Computed values

## the reaction RhCl(PF3)2* + BH2* → Rh(PF3)2* + BH2Cl* on Rh(211)
r2SCAN+rVV10//rev-vdW-DF2 results
remark: the same calculation in rev-vdW-DF2 missed its lab check; a bond is so stretched that an adsorbate may be little more than its pieces; the barrier may be far too high, as the path may not begin at the reactant's lowest pose; the path may not begin at the reactant's pose; no saddle, as the path falls straight to the products; the slab's lower magnetic state isn't used
energy of the proposed path's top above the separately adsorbed reactants: 0.86 eV